DFT results

bismuth (Bi) (I4/mcm) / DFT-PBEsol / net moment: 0.00 μB per atom
C<sub>2</sub>Mn<sub>3</sub>N<sub>2</sub>S<sub>4</sub> (C2/m) / r2SCAN+rVV10 (remark: the magnetic order is undecided) / net moment: 0.00 μB per atom
Co<sub>4</sub>GaMn<sub>2</sub> (R-3m) / DFT-r2SCAN (remark: the magnetic order is undecided) / net moment: 1.63 μB per atom
Fe<sub>2</sub>Mg<sub>2</sub>O<sub>9</sub>Tc<sub>2</sub> (P-3c1) / DFT-r2SCAN / net moment: 0.00 μB per atom
Al<sub>5</sub>Mo (P6<sub>3</sub>22) / DFT-r2SCAN / net moment: 0.00 μB per atom
K<sub>5</sub>Mo<sub>4</sub>Nb<sub>4</sub>O<sub>24</sub>Sr<sub>3</sub> (C2) / DFT-r2SCAN (remark: the magnetic order is undecided) / net moment: 0.03 μB per atom
N<sub>3</sub>ScSrZr (P2/c) / DFT-r2SCAN / net moment: 0.00 μB per atom
Nowotny phase CMo<sub>5</sub>Si<sub>3</sub> / DFT-r2SCAN / net moment: 0.00 μB per atom